DFT results

When the Ti–H complex (Ti_Si–H_i) in 4H-CSi (4H polytype, charge 0, spin 1/2, on the quasi-cubic site of Si, about Cs symmetry, nucleus: Ti with 1 H at 1.78 Å and 5 C at 1.98 to 2.55 Å, part of the defect and with the most spin) is calculated with DD-PBE0 on HSE06 geometries (remark: transition-metal guests' couplings missed their lab check; this charge is never the stable one; much of the isotropic part may be the PAW potential's error; the orbital term is left out, and may be large), the A_iso(⁴⁷Ti) is 32.8 MHz.
We ran DFT-HSE06 on the Li–Ti complex (Li_Al–Ti_Al) in AlN (charge -2, spin 1/2, about Cs symmetry, nucleus: Ti with 4 N at 1.86 to 2.16 Å, part of the defect and with the most spin) (remark: transition-metal guests' couplings missed their lab check; much of the isotropic part may be the PAW potential's error; the orbital term is left out, and may be large) and found that its A_iso(⁴⁷Ti) is 42.6 MHz.
When Rh replacing Ti in rutile O2Ti (charge 0, spin 1/2, about C2h symmetry, nucleus: Ti with 6 O at 1.92 to 1.99 Å, 3.58 Å from the atom with the most spin, mean of 4 alike) is calculated with PBEsol on HSE06 geometries (remark: hardly checked against measurements for such a metal), the A_iso(⁴⁷Ti) is 0.76 MHz and the axial component of the ⁴⁷Ti hyperfine tensor, (A∥ − a_iso)/2 is -0.09 MHz.
We ran DFT-HSE06 on the B–Ti complex (B_Mg–Ti_Mg) in MgO (charge 0, spin 3/2, about C1 symmetry, nucleus: Ti with 6 O at 2.08 to 2.26 Å, part of the defect and with the most spin) (remark: transition-metal guests' couplings missed their lab check; a state with opposed spins is lower; the ground state is unsure; much of the isotropic part may be the PAW potential's error; the orbital term is left out, and may be large) and found that its A_iso(⁴⁷Ti) is 26.5 MHz.
We ran PBEsol on HSE06 geometries on Ti on Hf's site next to interstitial Li in monoclinic HfO2 (P21/c) (charge 0, spin 1/2, about C1 symmetry, nucleus: Ti with 7 O at 2.02 to 2.41 Å and 1 Li at 2.31 Å, part of the defect and with the most spin) (remark: transition-metal guests' couplings missed their lab check; much of the isotropic part may be the PAW potential's error; the orbital term is left out, and may be large) and found that its A_iso(⁴⁷Ti) is 32.2 MHz.
We ran PBEsol on HSE06 geometries on the Mg–Ti complex (Mg_Zr–Ti_Zr) in baddeleyite (O2Zr) (charge -1, spin 1/2, about C1 symmetry, nucleus: Ti with 7 O at 1.78 to 2.51 Å, part of the defect, 4.22 Å from the atom with the most spin) (remark: transition-metal guests' couplings missed their lab check; this charge is never the stable one) and found that its A_iso(⁴⁷Ti) is 0.01 MHz and its axial component of the ⁴⁷Ti hyperfine tensor, (A∥ − a_iso)/2 is -0.03 MHz.
We ran PBEsol on HSE06 geometries on the Na–Na complex (Na_Sr–Na_Sr) in tetragonal O3SrTi (charge -1, spin 1/2, about C1 symmetry, nucleus: Ti with 6 O at 1.84 to 2.09 Å, 2.07 Å from the atom with the most spin, mean of 2 alike) (remark: this charge is never the stable one; some of the distortion may be the host's own) and found that its A_iso(⁴⁷Ti) is 1.95 MHz, its axial component of the ⁴⁷Ti hyperfine tensor, (A∥ − a_iso)/2 is -0.09 MHz, its e²qQ/h of ⁴⁷Ti is -7.55 MHz and its atomic spin population (Voronoi partitioning) is -0.019 electrons.
We ran r2SCAN on HSE06 geometries on the La–Ti complex (La_Zr–Ti_Hf) in ordered Hf0.5Zr0.5O2 (Pc, No. 7) (polar orthorhombic phase, Hf and Zr in alternate (001) planes, charge 0, spin 1/2, about C1 symmetry, nucleus: Ti with 7 O at 1.82 to 2.59 Å, part of the defect, 2.59 Å from the atom with the most spin) (remark: transition-metal guests' couplings missed their lab check; a lower, rearranged state exists; in a test radical the isotropic part was over 25% off the all-electron value) and found that its A_iso(⁴⁷Ti) is 2.75 MHz and its axial component of the ⁴⁷Ti hyperfine tensor, (A∥ − a_iso)/2 is 0.21 MHz.